HSEsol+SOC predicts that Ga4PAs2Sb [R3m] (remark: doubtful: the gap is so narrow that the bands may be crossed or inverted) has a calculated bandgap of 0.1 eV. PBEsol gives SrAuF5 [P-1] a density of 5.170 g/cm³, an average nearest-neighbor distance of 2.034 Å, a lattice constant a of 4.592 Å, a lattice parameter b of 4.641 Å, a unit-cell parameter c of 6.317 Å and an average nearest-neighbor distance at the 6-coordinate Sr site of 2.481 Å. PBEsol gives YAu$_2$Zn$_3$ [P6/mmm, No. 191] a ρλ figure of merit for basal-plane transport of 18.67 10⁻¹⁶ Ω m², a (ρλ)_c of 12.54 10⁻¹⁶ Ω m², a Poisson's ratio (Voigt–Reuss–Hill average) of 0.316, an isotropic aggregate V$_P$ of 4.107 km s⁻¹, a polycrystalline shear wave velocity of 2.130 km s⁻¹ and a Debye temperature from elastic wave velocities of 273.3 K. mBEEF predicts that TiNbWAl [I$\bar{4}$m2, No. 119] has a density of states within about 0.4 eV of the Fermi energy of 0.581 states/eV per atom.